{"formula": "MgTlO6Br", "sg": "P312, no. 149", "case": "on the lattice of MgTlO6I", "xc": "r²SCAN", "K_0 [GPa]": 98}
{"formula": "C6FI2N3O6", "sg": "C2, no. 5", "case": "at 1 GPa", "xc": "HSE06+D3", "theoretical band gap [eV]": 2.90}
{"formula": "potassium manganese chloride (KMnCl3)", "sg": "Pm-3m, no. 221", "case": "-1% biaxial strain in the (111) plane", "observed": "unstrained KMnCl3 (orthorhombic, Pnma): ordered moment = 3.78 μB (for Mn, 1.4 K)", "xc": "r2SCAN+rVV10", "maximum spin magnetic moment on a single atom [μB]": 4.451, "strain energy per atom [meV atom⁻¹]": 1.047, "mean in-plane stress σ_∥ (positive = tensile) [GPa]": -0.692}
{"formula": "CoPt2Pd2", "sg": "I4/mmm", "case": "at 15 GPa", "xc": "PBEsol+DMFT", "largest long-lived d-shell local moment in the paramagnetic state [μB]": 1.144, "largest instantaneous d-electron local moment [μB]": 1.740, "quasi-particle mass in units of the bare band mass": 1.840}